Simulation summary

Task: estimate the transition-state theory on ωB97M-V//r2SCAN+rVV10 result for the etch step *AsH + HBr(g) → Br (on 2 Ga) + *AsH-H (HBr splitting its H-Br bond) on GaAs(100)-(2×2), ending in As dimers with one H each (1.28 nm² supercell) (remark: not checked against measurements).
Answer: log10 of the rate of crossing the barrier in s⁻¹ (from the gas at 1 Torr, per free site, 25 °C) -6.9, log10 of the rate of crossing the barrier in s⁻¹ (from the gas at 1 Torr, per free site, 250 °C) -2.6, log10 of the rate of crossing the barrier in s⁻¹ (from the gas at 1 Torr, per free site, 600 °C) -0.2, log10 of the rate constant of crossing the barrier in s⁻¹ (from the adsorbed state, 25 °C) -2.3, log10 of the rate constant of crossing the barrier in s⁻¹ (from the adsorbed state, 250 °C) 4.1 and log10 of the rate constant of crossing the barrier in s⁻¹ (from the adsorbed state, 600 °C) 7.6

Task: estimate the transition-state theory on HSE06-D3(BJ)//r2SCAN+rVV10 with a ωB97M-V cluster correction result for the reaction Ge2H6(g) → GeH3* + GeH3* (dissociative adsorption) at the two atoms of one dimer (bare Ge and bare Ge) on otherwise Cl-terminated Ge(001)-(2×1) (2.56 nm² supercell) (remark: r2SCAN+rVV10 missed its lab check on barriers; a lower path may exist).
Answer: log10 of the rate of crossing the barrier in s⁻¹ (from the gas at 1 Torr, per free site, 300 °C) -1.8, log10 of the rate of crossing the barrier in s⁻¹ (from the gas at 1 Torr, per free site, 400 °C) -1.3, log10 of the rate of crossing the barrier in s⁻¹ (from the gas at 1 Torr, per free site, 500 °C) -0.9, log10 of the rate constant of crossing the barrier in s⁻¹ (from the adsorbed state, 300 °C) 1.8, log10 of the rate constant of crossing the barrier in s⁻¹ (from the adsorbed state, 400 °C) 3.4 and log10 of the rate constant of crossing the barrier in s⁻¹ (from the adsorbed state, 500 °C) 4.6

Q: What does transition-state theory on HSE06-D3(BJ)//r2SCAN+rVV10 give for the reaction N-Si(SiCl3)Cl2* + H → N-Si(SiCl3)Cl* + HCl (ligand's removal by a hydrogen atom; following N-H* + Si2Cl6 → N-Si(SiCl3)Cl2* + HCl; the grafted Si is bonded to one NH of the surface; SiCl3 = trichlorosilyl) on β-Si3N4(0001) with 6.0 NH2 and 6.0 NH per nm² (1.50 nm² cell) (remark: not checked against measurements)?
A: The log10 of the rate of crossing the barrier in s⁻¹ (from the gas at 1 Torr, per free site, 100 °C) is -2.8, the log10 of the rate of crossing the barrier in s⁻¹ (from the gas at 1 Torr, per free site, 200 °C) is -1.1, the log10 of the rate of crossing the barrier in s⁻¹ (from the gas at 1 Torr, per free site, 300 °C) is 0.0 and the log10 of the rate of crossing the barrier in s⁻¹ (from the gas at 1 Torr, per free site, 400 °C) is 0.8.

Task: estimate the transition-state theory on ωB97M-V//r2SCAN+rVV10 result for the etch step (*Ge)2(*SiH)GeF + HF(g) → (*Ge)2GeF2 + *SiH2 (HF breaking the Ge-Si dimer bond) on Si0.5Ge0.5(100)-(2×1), with one H on each dimer atom (1.22 nm² cell) (remark: r2SCAN+rVV10 missed its lab check on barriers; one random arrangement of the alloy).
Answer: log10 of the rate of crossing the barrier in s⁻¹ (from the gas at 1 Torr, per free site, 25 °C) -17.6, log10 of the rate of crossing the barrier in s⁻¹ (from the gas at 1 Torr, per free site, 250 °C) -8.7, log10 of the rate of crossing the barrier in s⁻¹ (from the gas at 1 Torr, per free site, 600 °C) -3.8, log10 of the rate constant of crossing the barrier in s⁻¹ (from the adsorbed state, 25 °C) -14.9, log10 of the rate constant of crossing the barrier in s⁻¹ (from the adsorbed state, 250 °C) -3.0 and log10 of the rate constant of crossing the barrier in s⁻¹ (from the adsorbed state, 600 °C) 3.3

Q: What does transition-state theory on ωB97M-V//r2SCAN+rVV10 with a CCSD(T) cluster correction give for the reaction PH3(g) + H* → PH2* + H2(g) (exchange with a surface group; the two bonds swap partners) at a surface Si atom at a step's edge on Si(001)-(2×1)-H surface with SB steps (unrebonded) (4.73 nm² supercell) (remark: not checked against measurements)?
A: The log10 of the rate of crossing the barrier in s⁻¹ (from the gas at 1 Torr, per free site, 400 °C) is -15.1, the log10 of the rate of crossing the barrier in s⁻¹ (from the gas at 1 Torr, per free site, 600 °C) is -11.0, the log10 of the rate of crossing the barrier in s⁻¹ (from the gas at 1 Torr, per free site, 800 °C) is -8.3, the log10 of the rate of crossing the barrier in s⁻¹ (from the gas at 1 Torr, per free site, 1000 °C) is -6.5 and the log10 of the rate constant of crossing the barrier in s⁻¹ (from the adsorbed state, 400 °C) is -7.9.

Q: What does transition-state theory on r2SCAN+rVV10 give for the etch step (*O)SiF3 + FNO(g) → *ONO + SiF4(g) (FNO breaking the last Si-O back bond; once the site has reacted with 1 HF) on α-quartz SiO2(0001) with 9.7 F per nm² (1.44 nm² cell) (remark: this method missed its lab check on barriers; a lower path may exist)?
A: The log10 of the rate of crossing the barrier in s⁻¹ (from the gas at 1 Torr, per free site, 25 °C) is -12.9, the log10 of the rate of crossing the barrier in s⁻¹ (from the gas at 1 Torr, per free site, 250 °C) is -7.4, the log10 of the rate of crossing the barrier in s⁻¹ (from the gas at 1 Torr, per free site, 600 °C) is -4.2, the log10 of the rate constant of crossing the barrier in s⁻¹ (from the adsorbed state, 25 °C) is -6.1, the log10 of the rate constant of crossing the barrier in s⁻¹ (from the adsorbed state, 250 °C) is 0.8 and the log10 of the rate constant of crossing the barrier in s⁻¹ (from the adsorbed state, 600 °C) is 4.5.

Task: estimate the transition-state theory on RPBE//r2SCAN+rVV10 result for the etch step *Zn + *OH + HF(g) → *Zn-F + H2O(g) (HF turning OH into H2O, with its F going to Zn; once the site has reacted with 1 HF) on clean surface of amorphous InGaZnO₄ (1.16 nm² supercell) (remark: not checked against measurements; a barrierless path may exist; one patch of a glass that a learned potential made; the products lie above the transition state; the saddle may be that of another motion).
Answer: log10 of the rate of crossing the barrier in s⁻¹ (from the gas at 1 Torr, per free site, 25 °C) -6.5, log10 of the rate of crossing the barrier in s⁻¹ (from the gas at 1 Torr, per free site, 250 °C) -2.7 and log10 of the rate of crossing the barrier in s⁻¹ (from the gas at 1 Torr, per free site, 600 °C) -0.7

Task: estimate the transition-state theory on HSE06-D3(BJ)//r2SCAN+rVV10 result for the ligand transfer F* + SiHCl(CH3)2 → Cl* + SiHF(CH3)2, which hands Cl to a top Hf atom (originally bonded to 6 F) on HfF₄ (amorphous) (1.39 nm² supercell) (remark: r2SCAN+rVV10 missed its lab check on barriers; one site of one small amorphous model).
Answer: log10 of the rate of crossing the barrier in s⁻¹ (from the gas at 1 Torr, per free site, 150 °C) 2.0, log10 of the rate of crossing the barrier in s⁻¹ (from the gas at 1 Torr, per free site, 250 °C) 1.6, log10 of the rate of crossing the barrier in s⁻¹ (from the gas at 1 Torr, per free site, 350 °C) 1.4, log10 of the rate constant of crossing the barrier in s⁻¹ (from the adsorbed state, 150 °C) 5.3, log10 of the rate constant of crossing the barrier in s⁻¹ (from the adsorbed state, 250 °C) 6.7 and log10 of the rate constant of crossing the barrier in s⁻¹ (from the adsorbed state, 350 °C) 7.6

Task: estimate the transition-state theory on rev-vdW-DF2//r2SCAN+rVV10 result for the ligand transfer F* + GaCl3 → Cl* + GaFCl2, which hands Cl to a top Hf atom (originally bonded to 5 F and 3 O) on fluorinated monoclinic HfO2(-111), with 18.3 F per nm² (1.31 nm² cell) (remark: r2SCAN+rVV10 missed its lab check on barriers; a higher saddle may lie on the way; other bonds change too; the products lie above the transition state; the starting site has a lower form; the surface is metastable, as it has a lower form).
Answer: log10 of the rate of crossing the barrier in s⁻¹ (from the gas at 1 Torr, per free site, 150 °C) -1.3, log10 of the rate of crossing the barrier in s⁻¹ (from the gas at 1 Torr, per free site, 250 °C) -1.0, log10 of the rate of crossing the barrier in s⁻¹ (from the gas at 1 Torr, per free site, 350 °C) -0.7, log10 of the rate constant of crossing the barrier in s⁻¹ (from the adsorbed state, 150 °C) 3.8, log10 of the rate constant of crossing the barrier in s⁻¹ (from the adsorbed state, 250 °C) 5.5 and log10 of the rate constant of crossing the barrier in s⁻¹ (from the adsorbed state, 350 °C) 6.6

Task: estimate the transition-state theory on HSE06-D3(BJ)//r2SCAN+rVV10 result for the reaction SiH2Cl2(g) → SiH2Cl* + Cl* (dissociative adsorption) at the two atoms of one dimer (bare Si and bare Si) on H-precovered Si(001)-(2×1), reaction site excepted, with one Sn atom as the nearest non-bonded top-layer neighbour of like type (2.36 nm² supercell) (remark: r2SCAN+rVV10 missed its lab check on barriers).
Answer: log10 of the rate of crossing the barrier in s⁻¹ (from the gas at 1 Torr, per free site, 400 °C) 4.6, log10 of the rate of crossing the barrier in s⁻¹ (from the gas at 1 Torr, per free site, 600 °C) 3.9, log10 of the rate of crossing the barrier in s⁻¹ (from the gas at 1 Torr, per free site, 800 °C) 3.5 and log10 of the rate of crossing the barrier in s⁻¹ (from the gas at 1 Torr, per free site, 1000 °C) 3.2

Q: What does transition-state theory on RPBE//r2SCAN+rVV10 give for the etch step NF3(g) → 2 F (each on 1 W) + NF (on 1 O) (NF3 breaking its N-F bond) on clean (001)-oriented slab of monoclinic WO₃ (1.08 nm² supercell) (remark: not checked against measurements)?
A: The log10 of the rate of crossing the barrier in s⁻¹ (from the gas at 1 Torr, per free site, 25 °C) is -19.2, the log10 of the rate of crossing the barrier in s⁻¹ (from the gas at 1 Torr, per free site, 250 °C) is -10.4 and the log10 of the rate of crossing the barrier in s⁻¹ (from the gas at 1 Torr, per free site, 600 °C) is -5.6.

Q: What does transition-state theory on r2SCAN+rVV10 give for the ligand transfer F* + SiCl4 → Cl* + SiFCl3, which hands Cl to a top Zn atom (originally bonded to 5 F) on (110)-oriented ZnF₂ surface (1.65 nm² supercell) (remark: this method missed its lab check on barriers)?
A: The log10 of the rate of crossing the barrier in s⁻¹ (from the gas at 1 Torr, per free site, 150 °C) is 2.2, the log10 of the rate of crossing the barrier in s⁻¹ (from the gas at 1 Torr, per free site, 250 °C) is 1.9, the log10 of the rate of crossing the barrier in s⁻¹ (from the gas at 1 Torr, per free site, 350 °C) is 1.8, the log10 of the rate constant of crossing the barrier in s⁻¹ (from the adsorbed state, 150 °C) is 4.3, the log10 of the rate constant of crossing the barrier in s⁻¹ (from the adsorbed state, 250 °C) is 5.8 and the log10 of the rate constant of crossing the barrier in s⁻¹ (from the adsorbed state, 350 °C) is 6.8.

Task: estimate the transition-state theory on HSE06-D3(BJ)//r2SCAN+rVV10 result for the reaction Zn(CH3)2(g) + H* → ZnCH3* + CH4(g) (exchange with a surface group; the molecule's C atom bonds to the surface group's H atom, and the rest of the molecule stays on the surface) at a surface P atom on H-terminated In₀.₅Ga₀.₅P(001)-(2×2) (every dimer bearing a single H, lateral cell area of 1.28 nm²) (remark: not checked against measurements; one random arrangement of the alloy).
Answer: log10 of the rate of crossing the barrier in s⁻¹ (from the gas at 1 Torr, per free site, 400 °C) 0.0, log10 of the rate of crossing the barrier in s⁻¹ (from the gas at 1 Torr, per free site, 550 °C) 0.4, log10 of the rate of crossing the barrier in s⁻¹ (from the gas at 1 Torr, per free site, 700 °C) 0.7, log10 of the rate constant of crossing the barrier in s⁻¹ (from the adsorbed state, 400 °C) 6.1, log10 of the rate constant of crossing the barrier in s⁻¹ (from the adsorbed state, 550 °C) 7.3 and log10 of the rate constant of crossing the barrier in s⁻¹ (from the adsorbed state, 700 °C) 8.2

Task: estimate the transition-state theory on HSE06-D3(BJ)//r2SCAN+rVV10 result for the reaction SiHCl(g) + H* → SiH2Cl* (insertion in a surface bond) at a surface C atom on H-covered (0001̄) face of 4H-SiC (0.98 nm² supercell) (remark: not checked against measurements).
Answer: log10 of the rate of crossing the barrier in s⁻¹ (from the gas at 1 Torr, per free site, 1100 °C) 0.3, log10 of the rate of crossing the barrier in s⁻¹ (from the gas at 1 Torr, per free site, 1350 °C) 0.7, log10 of the rate of crossing the barrier in s⁻¹ (from the gas at 1 Torr, per free site, 1600 °C) 1.0, log10 of the rate constant of crossing the barrier in s⁻¹ (from the adsorbed state, 1100 °C) 8.5, log10 of the rate constant of crossing the barrier in s⁻¹ (from the adsorbed state, 1350 °C) 9.0 and log10 of the rate constant of crossing the barrier in s⁻¹ (from the adsorbed state, 1600 °C) 9.4

Q: What does transition-state theory on RPBE//r2SCAN+rVV10 give for the etch step NF3(g) → F (on 3 Pd) + NF2 (on 1 Pd) (NF3 breaking its N-F bond) on clean Pd(111) surface (1.05 nm² supercell) (remark: not checked against measurements; its electronic state is in doubt)?
A: The log10 of the rate of crossing the barrier in s⁻¹ (from the gas at 1 Torr, per free site, 25 °C) is -8.2, the log10 of the rate of crossing the barrier in s⁻¹ (from the gas at 1 Torr, per free site, 250 °C) is -3.7 and the log10 of the rate of crossing the barrier in s⁻¹ (from the gas at 1 Torr, per free site, 600 °C) is -1.0.

Q: What does transition-state theory on rev-vdW-DF2//r2SCAN+rVV10 give for the reaction In(CH3)3(g) + H* → In(CH3)2* + CH4(g) (exchange with a surface group; the molecule's C atom bonds to the surface group's H atom, and the rest of the molecule stays on the surface) at a surface N adatom on H-passivated AlN(0001) (2×2) surface with N adatoms (1.00 nm² supercell) (remark: not checked against measurements; a higher saddle may lie on the way)?
A: The log10 of the rate of crossing the barrier in s⁻¹ (from the gas at 1 Torr, per free site, 1100 °C) is -1.3, the log10 of the rate of crossing the barrier in s⁻¹ (from the gas at 1 Torr, per free site, 1350 °C) is -0.9, the log10 of the rate of crossing the barrier in s⁻¹ (from the gas at 1 Torr, per free site, 1600 °C) is -0.6, the log10 of the rate constant of crossing the barrier in s⁻¹ (from the adsorbed state, 1100 °C) is 7.8, the log10 of the rate constant of crossing the barrier in s⁻¹ (from the adsorbed state, 1350 °C) is 8.5 and the log10 of the rate constant of crossing the barrier in s⁻¹ (from the adsorbed state, 1600 °C) is 9.1.

Task: estimate the transition-state theory on HSE06-D3(BJ)//r2SCAN+rVV10 result for the reaction H2O(g) → OH* + H* (dissociative adsorption; OH goes to the In rest atom and H to the In adatom) at an adatom and the nearest rest atom (bare In and bare In) on clean InN(0001)-2×2 with In adatoms (1.30 nm² cell) (remark: r2SCAN+rVV10 missed its lab check on barriers).
Answer: log10 of the rate of crossing the barrier in s⁻¹ (from the gas at 1 Torr, per free site, 400 °C) 2.6, log10 of the rate of crossing the barrier in s⁻¹ (from the gas at 1 Torr, per free site, 550 °C) 2.6, log10 of the rate of crossing the barrier in s⁻¹ (from the gas at 1 Torr, per free site, 700 °C) 2.6, log10 of the rate constant of crossing the barrier in s⁻¹ (from the adsorbed state, 400 °C) 5.8, log10 of the rate constant of crossing the barrier in s⁻¹ (from the adsorbed state, 550 °C) 7.0 and log10 of the rate constant of crossing the barrier in s⁻¹ (from the adsorbed state, 700 °C) 7.9

Q: What does transition-state theory on r2SCAN+rVV10 give for the etch step *AlF2 + HF(g) → *AlF2-F + H (on 1 O) (HF splitting its H-F bond) on amorphous Al₂O₃ surface with 7.2 fluorine atoms per square nanometer (initial bond lengths of the site's one Al: Al–F 1.65 and 1.72 Å, Al–O 1.79 and 1.82 Å, 1.11 nm² surface cell) (remark: not checked against measurements; a higher saddle may lie on the way; a lower path may exist; one patch of a glass that a learned potential made; one site of one small amorphous model; the surface is metastable, as it has a lower form)?
A: The log10 of the rate of crossing the barrier in s⁻¹ (from the gas at 1 Torr, per free site, 250 °C) is 3.3, the log10 of the rate of crossing the barrier in s⁻¹ (from the gas at 1 Torr, per free site, 600 °C) is 2.9, the log10 of the rate constant of crossing the barrier in s⁻¹ (from the adsorbed state, 25 °C) is -2.3, the log10 of the rate constant of crossing the barrier in s⁻¹ (from the adsorbed state, 250 °C) is 4.1 and the log10 of the rate constant of crossing the barrier in s⁻¹ (from the adsorbed state, 600 °C) is 7.6.

Task: estimate the transition-state theory on rev-vdW-DF2//r2SCAN+rVV10 result for the reaction GeH4(g) → GeH3* + H* (dissociative adsorption) at the two atoms of one dimer (bare Si and bare Si) on clean Si(001)-2x1, one Sb in the nearest non-bonded like site of the top layer (2.36 nm² supercell) (remark: r2SCAN+rVV10 missed its lab check on barriers).
Answer: log10 of the rate of crossing the barrier in s⁻¹ (from the gas at 1 Torr, per free site, 400 °C) 2.4, log10 of the rate of crossing the barrier in s⁻¹ (from the gas at 1 Torr, per free site, 600 °C) 2.6, log10 of the rate of crossing the barrier in s⁻¹ (from the gas at 1 Torr, per free site, 800 °C) 2.7, log10 of the rate of crossing the barrier in s⁻¹ (from the gas at 1 Torr, per free site, 1000 °C) 2.8, log10 of the rate constant of crossing the barrier in s⁻¹ (from the adsorbed state, 400 °C) 9.6 and log10 of the rate constant of crossing the barrier in s⁻¹ (from the adsorbed state, 600 °C) 10.2

Q: What does transition-state theory on RPBE//r2SCAN+rVV10 give for the reaction Al(CH3)3(g) + H* → Al(CH3)2* + CH4(g) (exchange with a surface group; the molecule's C atom bonds to the surface group's H atom, and the rest of the molecule stays on the surface) at a surface N adatom on H-passivated GaN(0001) (2×2) surface with N adatoms (1.05 nm² supercell) (remark: not checked against measurements; a lower path may exist)?
A: The log10 of the rate of crossing the barrier in s⁻¹ (from the gas at 1 Torr, per free site, 700 °C) is -4.0, the log10 of the rate of crossing the barrier in s⁻¹ (from the gas at 1 Torr, per free site, 900 °C) is -3.2 and the log10 of the rate of crossing the barrier in s⁻¹ (from the gas at 1 Torr, per free site, 1100 °C) is -2.6.

Task: estimate the transition-state theory on ωB97M-V//r2SCAN+rVV10 result for the reaction Ga(CH3)3(g) → Ga(CH3)2* + CH3* (dissociative adsorption; Ga(CH3)2 goes to the As atom and CH3 to the In atom) at two bonded surface atoms (bare In and bare As) on InAs(110) surface without adsorbates (1.57 nm² supercell) (remark: r2SCAN+rVV10 missed its lab check on barriers).
Answer: log10 of the rate of crossing the barrier in s⁻¹ (from the gas at 1 Torr, per free site, 400 °C) 3.8, log10 of the rate of crossing the barrier in s⁻¹ (from the gas at 1 Torr, per free site, 550 °C) 3.1, log10 of the rate of crossing the barrier in s⁻¹ (from the gas at 1 Torr, per free site, 700 °C) 2.6, log10 of the rate constant of crossing the barrier in s⁻¹ (from the adsorbed state, 400 °C) 9.8, log10 of the rate constant of crossing the barrier in s⁻¹ (from the adsorbed state, 550 °C) 10.3 and log10 of the rate constant of crossing the barrier in s⁻¹ (from the adsorbed state, 700 °C) 10.7